beta-Si3N4 (P63/m), interstitial Si, charge -2
functional: r²SCAN
average partial charge from Bader analysis of 4 nitrogen atoms 2.9 Å away from the defect center: -2.31 e
Bader atomic charge at a single N site (distance to defect centre: 3.0 Å): -2.32 e
average partial charge from Bader analysis of 2 silicon atoms 3.3 Å away from the defect center: 3.08 e
average partial charge from Bader analysis of 2 nitrogen atoms 3.3 Å away from the defect center: -2.32 e
average partial charge from Bader analysis of 2 silicon atoms 3.9 Å away from the defect center: 3.08 e
Bader atomic charge at a single N site (distance to defect centre: 4.2 Å): -2.30 e